Simulation summary

formula, space group, case, theory, bulk modulus [GPa]
CuSbTe, "Pmn21, #31", -, MACE-MPA-0 (machine-learned potential), 52
Co13Fe3, Amm2, -, MEAM (force field), 201
Ag7In, "Pmmm, #47", -, PET-OMAD-S (machine-learned potential), 105
Mg5HgS4Te2, P3m1, -, MACE-MPA-0+D3(BJ) (machine-learned potential), 46
NaMg5, P6/mmm, -, PBEsol, 26
USnS, "P4/nmm, #129", -, PBEsol, 92
WTiSi2C4, "P3m1, #156", "P3m1 ordering, 30% unlike pairs", PET-OMAD-S (machine-learned potential), 203
ordered Mg0.5Hg0.5S, "C2/c, #15", -, MACE-MPA-0+D3(BJ) (machine-learned potential), 41
Ca2Ir4ZnSi3, "P-4m2, #115", in the Ca2Ir4ZnGe3 lattice, PET-OMAD-S (machine-learned potential), 120
CuBiTe2, "I-42d, #122", -, SevenNet-0 (machine-learned potential), 38
ZrScAg8, "C2/m, #12", -, PBEsol, 111
Ti4CdSiC2, "P-6m2, #187", in the Ti4InSiC2 lattice, PET-OMAD-S (machine-learned potential), 131